Calculated properties

Ta_Hf (site 1 of 2) in monoclinic Hf2InTe4 (space group P2/m, No. 10) (substitution level 1/8) was studied in r2SCAN+SOC (remark: doubtful: it includes the strain energy of another functional's geometry), where its energy of substitution equals 2.0 eV.
Within DFT-LDA, Hf substituting for V (site 2 of 4) in ZrNb3V8 (space group P3m1) (1 in 24) (remark: doubtful: it includes the strain energy of another functional's geometry) is found to have an energy of substitution of 0.7 eV.
Li_Nb in cubic NbRu2Al (space group Fm-3m, No. 225) (substitution level 1/8) was studied in r2SCAN+SOC, where its energy of substitution equals 2.8 eV.
Within vdW-DF-cx, Bi_Se (next to 1 Cu and 2 Sc) in monoclinic BaScCuSe3 (space group P21/m, No. 11) (substitution level 1/12) (remark: doubtful: it includes the strain energy of another functional's geometry) is found to have an energy of substitution of 3.2 eV.